With PET-OMat-S (machine-learned potential), we obtain for La2YNi9 (R-3m) (+1.12% shear strain between [0001] and [1-100]) an energy relative to the unstrained cell of 0.256 meV/atom and a shear stress of 0.493 GPa.

Calculations on the Ba-Mg-Cu-Bi compound Ba$_{3}$Mg$_{2}$Cu$_{2}$Bi$_{4}$ (P$\bar{3}$m1) (biaxial ε$_{∥}$ = +1%, (0001) plane) with r2SCAN meta-GGA yield an energy relative to the unstrained cell of 1.600 meV/atom and a mean in-plane stress, positive in tension of 0.878 GPa.

Calculations on HfNbCoGe2 (C2/m) (+1% biaxial strain in the (001) plane) with MACE-MPA-0 (machine-learned potential) yield an energy relative to the unstrained cell of 2.305 meV/atom and a mean in-plane stress, positive in tension of 2.241 GPa.

With MACE-MPA-0 (machine-learned potential), we obtain for barium rhodium phosphide (Ba$_{4}$RhP) (C2/m) (biaxial ε$_{∥}$ = +1.6%, (001) plane) an energy relative to the unstrained cell of 1.435 meV/atom and a mean in-plane stress, positive in tension of 0.306 GPa.

With PET-MAD-S 1.6 (machine-learned potential), we obtain for Y2Cu2In (P4/mbm) (+2.4% uniaxial strain along [110], other dimensions held) an energy relative to the unstrained cell of 3.891 meV/atom and a uniaxial stress, positive in tension of 2.426 GPa.

Calculations on the V-Ni-Rh compound V$_{2}$NiRh (Cmcm) ([100] axis strained by +3%, remaining dimensions unchanged) with r2SCAN meta-GGA (remark: doubtful) yield an energy relative to the unstrained cell of 9.670 meV/atom.

With MACE-MPA-0 (machine-learned potential), we obtain for barium arsenide (Ba$_{5}$As$_{3}$) (P6$_{3}$/mcm) (biaxial ε$_{∥}$ = +3%, (0001) plane) an energy relative to the unstrained cell of 12.35 meV/atom and a mean in-plane stress, positive in tension of 1.645 GPa.

With DFT (PBEsol), we obtain for barium silver nitride (BaAgN) (C2/c) ([010] axis strained by +2.4%, remaining dimensions unchanged) an energy relative to the unstrained cell of 3.101 meV/atom and a uniaxial stress, positive in tension of 2.018 GPa.